First-principles data

[r²SCAN] amorphous InGaZnO4 of low density (4.75 g/cm³), O atom (bonded to 1 In, 1 Ga and 2 Zn; 3.79 Å from the defect) at an O vacancy holding two H (charge +2; as one H on metal and a hydroxyl; the missing O was bonded to 2 In, 1 Ga and 1 Zn; nearest metals Zn at 2.0 Å, Ga at 2.1 Å, In at 2.6 Å, In at 2.7 Å and Ga at 3.3 Å) (remark: such values missed their lab check; a learned potential made the glass): ¹⁷O quadrupolar coupling constant C_Q = -2.65 MHz, EFG tensor asymmetry = 0.25